Computed values

rev-vdW-DF2 run on splitting of surface-bound Si2H6 into 2 surface-bound SiH3 fragments on silicon-terminated TaSi2(10-12) (remark: not checked against measurements; an adsorbate has partly split) finished: ΔE of reaction with adsorbates at infinite separation = -0.48 eV
rev-vdW-DF2 run on clean monoclinic WO3(001), ordered monolayer of the alcohol C10H5F17O (R-OH → RO* + H*, R = 1H,1H,2H,2H-perfluorodecyl, H* on a surface anion) (remark: not checked against measurements; a small difference, which magnifies errors; at one density or more, protons moved, so the layer isn't quite the equation's product) finished: ΔE_rxn per additional molecule for a coverage change from 1.84 to 3.69 nm⁻² (exothermic if negative) = -1.9 eV
HSE06 run on m-HfO2, manganese-on-hafnium substitution, charge -2, spin 5/2, about C1 symmetry, nucleus: Mn with 7 O at 2.09 to 2.44 Å, part of the defect and with the most spin (remark: transition-metal guests' couplings missed their lab check; the orbital term is left out, and may be large) finished: isotropic hyperfine constant a of ⁵⁵Mn = -168 MHz, ⁵⁵Mn anisotropic hyperfine coupling b (A∥ = a + 2b) = -0.77 MHz
harmonic transition-state theory on RPBE//rev-vdW-DF2 run on decomposition of adsorbed Rh(CO)4 to adsorbed Rh(CO)3 and adsorbed CO on Rh(111) with 4.0 preadsorbed O atoms per nm², 1.01 nm² cell (remark: a ligand is bound by another atom than usual; the layer rearranges into a higher form than its reference, and a lower one may exist; the search may have missed a lower arrangement of the layer) finished: log10 of the forward rate coefficient in s⁻¹ at 200 °C = 11.9, log10 of the forward rate coefficient in s⁻¹ at 300 °C = 12.1, log10 of the forward rate coefficient in s⁻¹ at 400 °C = 12.2
r2SCAN+rVV10 run on amorphous Si3N4 with surface densities of 4.3 NH2 and 4.3 NH per nm², reaction N-H* + SiH3(nBu) → N-SiH2(nBu)* + H2 (SiH3(nBu) = butylsilane), 1.16 nm² cell (remark: one patch of a glass that a learned potential made; the slab has a lower form) finished: Bader charge of the reacting N atom at the transition state = -1.80 e, Bader charge of the reacting Si atom at the transition state = 2.88 e
harmonic transition-state theory on rev-vdW-DF2 run on the reaction TiHNF* → TiHF* + N* on N/Ti-terminated TiN(100) (remark: this method missed its lab check on barriers) finished: log10 of the forward rate coefficient in s⁻¹ at 200 °C = -18.2, log10 of the forward rate coefficient in s⁻¹ at 300 °C = -12.7, log10 of the forward rate coefficient in s⁻¹ at 400 °C = -8.9, log10 kb (s⁻¹ per site, unit coverages) at 300 °C = 11.4
RPBE//rev-vdW-DF2 run on the reaction Al(EtCp)I2* → Al(EtCp)I* + I* on Al/Ir-terminated IrAl(110) (remark: this method puts whole depositions too far uphill) finished: ΔE of reaction with adsorbates at infinite separation = -0.33 eV
rev-vdW-DF2//r2SCAN+rVV10 run on bare bixbyite In2O3(111), reaction Hf(NMe2)4 → Hf(NMe2)3* + NMe2* (dissociative adsorption), 1.78 nm² cell (remark: not checked against measurements) finished: ΔE_ads before reaction (negative if bound) = -2.63 eV
optB88-vdW//r2SCAN+rVV10 run on hydroxylated m-ZrO2(-111) with 4.5 bridging OH/nm², reaction O-H* + SiMe2(NMe2)2 → O-SiMe2(NMe2)* + HNMe2 (SiMe2(NMe2)2 = bis(dimethylamino)dimethylsilane), 1.33 nm² cell (remark: r2SCAN+rVV10 missed its lab check on barriers; includes a rearrangement of the surface) finished: energy barrier with respect to the adsorbed state = 0.87 eV
scalar-relativistic r2SCAN run on pair of neutral B and Cd atoms in vacuum, lowest electronic state found, spin-unrestricted finished: number of spin-up minus spin-down electrons with the atoms 0.9 Å apart = 3, number of spin-up minus spin-down electrons with the atoms 1 Å apart = 3, number of spin-up minus spin-down electrons with the atoms 1.1 Å apart = 3, number of spin-up minus spin-down electrons with the atoms 1.2 Å apart = 3, number of spin-up minus spin-down electrons with the atoms 1.3 Å apart = 3, number of spin-up minus spin-down electrons with the atoms 1.4 Å apart = 3
transition-state theory on HSE06-D3(BJ)//r2SCAN+rVV10 run on methylated amorphous SiO2 (a model of SiOCH), with 2.8 Si-CH3 and 1.4 OH per nm², reaction O-H* + HfCp2Cl2 → O-Hf(C5H5)Cl2* + CpH (HfCp2Cl2 = dichlorobis(cyclopentadienyl)hafnium), 1.45 nm² cell, gas at 10 Pa (remark: r2SCAN+rVV10 missed its lab check on sticking probabilities; a lower path may exist; one patch of a glass that a learned potential made; the slab may have a lower form; with estimated vibrations) finished: log10(r_net / s⁻¹) per site at 150 °C, competing reactions neglected = -6.2, log10(r_net / s⁻¹) per site at 250 °C, competing reactions neglected = -5.5, log10(r_net / s⁻¹) per site at 350 °C, competing reactions neglected = -5.1, log10(r_net / s⁻¹) per site at 450 °C, competing reactions neglected = -4.7
r2SCAN run on Ru at the coincidence interface of Rh(111) with Ti-terminated TiN(111), one solute atom per 1.00 nm², matched at 16:13 surface cells, rotated by 13.9°, TiN strained by -0.4% and -0.4% (remark: not checked against measurements; an idealized interface, with no sites tried inside the TiN) finished: ΔE_seg for the most stable segregation site, bulk Rh substitutional reference (negative = attractive) = 0.10 eV
r2SCAN-D4//ωB97X-D3(BJ) run on the gas-phase dissociative electron attachment e⁻ + Ru(EtCp)Et(CO) → Ru(EtCp)(CO)⁻ + C2H5 (remark: not checked against measurements) finished: thermodynamic threshold (T = 0 K) = 1.53 eV
transition-state theory on r2SCAN+rVV10 run on clean (0001) facet of Ru, reaction Ru(PhEt)(Et-chd) → Ru(PhEt)* + Et-chd* (Ru(PhEt)(Et-chd) = (1-ethyl-1,4-cyclohexadiene)(ethylbenzene)ruthenium) at a full inhibitor layer of acetic acid (bound by AcOH → C2H3O2* + ½ H2; 7.6 per nm²), less one molecule per cell,, 1.57 nm² cell, gas at 10 Pa (remark: not checked against measurements; a surface atom is drawn up, over an unknown barrier; from a constrained structure, not a true saddle; the final products' energy is unknown; with estimated vibrations) finished: log10(r_net / s⁻¹) per site at 150 °C, competing reactions neglected = -84.1, log10(r_net / s⁻¹) per site at 250 °C, competing reactions neglected = -68.1, log10(r_net / s⁻¹) per site at 350 °C, competing reactions neglected = -57.1
PBEsol run on polar orthorhombic (Pca21) Hf0.5Zr0.5O2 with Ge on 6.25% of the cation sites, clamped to the polar phase's (111) plane at -2% biaxial strain, in its own lowest orientation, one quasi-random Hf15Zr15Ge2O64 cell (remark: not checked against measurements) finished: energy referenced to the polar Pca21 film = 0.0 meV per formula unit
r2SCAN+rVV10 run on free-standing (01-11) film of 3 cation layers cut from hexagonal (P-3m1) La2O3, indexed on a 3.9 × 3.9 × 6.1 Å cell, bare (remark: not checked against measurements) finished: surface energy σ (mean of both faces) = 0.94 J/m2, energy relative to the bulk hexagonal (P-3m1) phase = 536.7 meV per cation, magnitude of the vacuum potential step across the slab = 0.00 eV
RPBE//rev-vdW-DF2 run on reaction 2 RhAl(s) + RhF6(g) → 2 AlF3(s) + 3 Rh(s) (remark: this method missed its lab check, putting depositions too far uphill) finished: electronic reaction energy ΔEr = -13.90 eV, thermodynamic driving force as ΔG of reaction at 200 °C, each gas at 1 bar = -12.70 eV, thermodynamic driving force as ΔG of reaction at 300 °C, each gas at 1 bar = -12.48 eV, thermodynamic driving force as ΔG of reaction at 400 °C, each gas at 1 bar = -12.25 eV
r2SCAN+rVV10 with HSE06 band edges run on AlSb (aluminum antimonide) (F-43m, #216), chromium-on-aluminum substitution (remark: spin-orbit coupling matters here, and is left out; less sure for a partly filled d or f shell; this method missed its lab check) finished: (+1/0) CTL above the VBM = 0.29 eV, (+1/0) CTL below the CBM = 1.46 eV, (0/-1) CTL above the VBM = 0.82 eV, (0/-1) CTL below the CBM = 0.94 eV, (-1/-2) CTL above the VBM = 1.45 eV, (-1/-2) CTL below the CBM = 0.31 eV
scalar-relativistic ωB97M-V run on pair of neutral F and Fe atoms in vacuum, lowest electronic state found, head-on collision, by centre-of-mass energy (remark: not checked against measurements) finished: classical turning point at 1 eV = 1.309 angstrom, classical turning point at 3 eV = 1.262 angstrom, classical turning point at 10 eV = 1.153 angstrom, classical turning point at 30 eV = 0.992 angstrom, classical turning point at 100 eV = 0.757 angstrom, classical turning point at 300 eV = 0.564 angstrom
HSE06 on r2SCAN geometries run on amorphous In-Ga oxide (In:Ga = 3:1), defect-free (remark: such values missed their lab check; a learned potential made the glass) finished: mean size of the quadrupole coupling C_Q of ⁷¹Ga (highest of 4 quenched samples) = 18.2 MHz, scatter (1σ) of the mean size of the quadrupole coupling C_Q of ⁷¹Ga (over 4 quenched samples) = 1.2 MHz
r2SCAN+SOC run on Ni2Ga3 intermetallic (P-3m1, #164), r2SCAN structure finished: ballistic conductance per unit area across the (0001) plane = 0.461 ×10¹⁵ S/m², ballistic conductance per unit area across the (10-10) plane = 0.608 ×10¹⁵ S/m², ballistic conductance per unit area across the (11-20) plane = 0.597 ×10¹⁵ S/m², ballistic conductance per unit area across the (10-11) plane = 0.577 ×10¹⁵ S/m²
B2GP-PLYP-D3(BJ)//ωB97X-D3(BJ) run on gas-phase dissociative electron attachment e⁻ + HfCl(OEt) → Hf(OEt) + Cl⁻ (remark: not checked against measurements; the spin-orbit correction may lower a closed shell slightly too much) finished: thermodynamic threshold (T = 0 K) = 1.79 eV
ωB97X-D3(BJ) run on gaseous Ni(vtms)(CO)2⁺, doublet, cation of: dicarbonyl(vinyltrimethylsilane)nickel finished: shortest central atom–ligand distance d(Ni–C) = 1.965 angstrom, longest Ni–C distance from the central atom to a ligand = 2.217 angstrom, C–Ni–C valence angle = 116 degrees, smallest C-Ni-vtms angle = 119 degrees, largest C-Ni-vtms angle = 123 degrees
r2SCAN ΔSCF on r2SCAN+rVV10 geometries run on H-terminated Si(100)-(2×1) (one H per dimer atom), O atom (in C3CoNO4; bonded to C; one of 3 alike) of reacted Co(CO)3(NO) (inserted into a surface Si-Si bond), coverage 0.85 per nm² (remark: its lab check passed, but had no case like this; other products may be lower; less sure, as electrons probably drifted into a level that the hole pulls down) finished: O 1s BE (vs. E_vac of the adsorbate-free surface, one-point calibration to experiment) = 538.02 eV
r2SCAN run on GaN (wurtzite), Zn content 4.17% and Sn content 4.17% of cation sites, stress-free, one quasi-random Ga44Zn2Sn2N48 cell, single domain (remark: not checked against measurements) finished: piezoelectric coefficient e33 = 0.77 C/m2, piezoelectric coefficient e31 = -0.42 C/m2, piezoelectric coefficient e15 = -0.29 C/m2, piezoelectric modulus e31,f of a laterally clamped film = -0.61 C/m2
ωB97M(2)//PBE0-D3(BJ) run on gas-phase reaction Al(N(CH3)2)2(MeCp) → Al(cyclo[C(CH2)CHCHCHCH])(N(CH3)2) + HN(CH3)2 (remark: the same calculation in ωB97M-V missed its lab check on main-group barriers; the saddle lies below the separated products) finished: activation enthalpy of an individual reaction step at 298 K = 143.3 kJ mol⁻¹
r2SCAN run on a-InGaZnO4 obtained at a quenching rate of 3 K ps⁻¹, O atom (bonded to 1 In, 1 Ga and 2 Zn; to 1 In, 1 Ga and 1 Zn without the defect; 3.58 Å from the defect) at an O vacancy holding one H (charge -1; as H on metal; the missing O was bonded to 2 In, 1 Ga and 1 Zn; nearest metals Zn at 1.7 Å, Ga at 1.7 Å, In at 2.0 Å, In at 2.3 Å and Zn at 3.2 Å) (remark: not checked against measurements; a learned potential made the glass; it may ionize in a larger cell; metals trap two of the electrons, and in HSE06 such forms are almost never as stable as charge +1; without the cell's charged background, about 0.2 eV higher per unit of positive charge; with the core hole its sign may differ) finished: initial-state O 1s core-level binding energy shift relative to the O average in the defect-free film = 0.49 eV, change in the atom's initial-state O 1s binding energy on introducing the defect = 0.38 eV
BEEF-vdW on rev-vdW-DF2 geometries run on clean Mo(110) single-crystal surface, ordered monolayer of the carboxylic acid C13H10O2 (R-COOH → RCOO* + ½ H2, R = biphenyl-4-yl) (remark: this kind of calculation missed its lab check; at one density or more, a carboxylate has bent over, and binds through its carbon too) finished: most stable coverage by energy per molecule (among 3.58, 4.09 and 4.77) = 4.77 molecules/nm²
TASK on r2SCAN geometries run on F-doped β-Ga2O3 (C2/m, 1.67% of O sites substituted, 9.5×10²⁰ cm⁻³), periodic array of neutral dopants, site beside 3 Ga (1 of them tetrahedral), at the undoped r2SCAN lattice, site symmetry m, no spin-orbit coupling (remark: the same calculation in HSE06 missed its lab check; another form is close in energy, and other methods may prefer it) finished: Fermi level with the valence band maximum set to zero = 4.947 eV, shift of the absorption edge to higher energy = 0.899 eV, electron optical effective mass = 0.440 m_e, unscreened free-carrier plasma energy = 1.73 eV
r2SCAN run on Cu (Fm-3m), Al-C pair (Al on Cu's site and interstitial C), 108-site supercell, 4.04 Å apart, sharing 1 host neighbour, C beside 6 Cu finished: relaxation volume change ΔV_rel on pairing = 0.0 Å3, largest shift in position of any host atom = 0.13 angstrom, Al Bader charge = 1.76 e, minimum Al-Cu distance = 2.50 angstrom, displacement of Al from the ideal lattice site = 0.04 angstrom, C Bader charge = -0.94 e
rev-vdW-DF2 run on Ta(CH3O)3N* → Ta(CH3O)2N* + CH3O* on TaN(10-11) (ε phase, N-term.) (remark: this method puts whole depositions too far uphill) finished: ΔE of reaction with adsorbates at infinite separation = -0.74 eV
HSE06 run on Ge dangling bond (backed by two Ge and one Si) with added H near the interface of SiO2 on relaxed Si0.25Ge0.75(001), 0.5 Å into the Si0.25Ge0.75 from interface 2 (remark: one site in one model; a lower structure may be missing; this method missed its lab check) finished: H binding energy at fixed charge state q = 0 (free-atom reference, positive = bound) = 3.27 eV, binding energy with respect to free atomic hydrogen (positive if favorable) for a Fermi level at the Si0.25Ge0.75 valence band edge = 3.27 eV, binding energy relative to an isolated H atom with the Fermi level at midgap of Si0.25Ge0.75 (positive = bound) = 2.87 eV, binding energy relative to an isolated H atom with the Fermi level at the conduction band minimum of Si0.25Ge0.75 (positive = bound) = 2.45 eV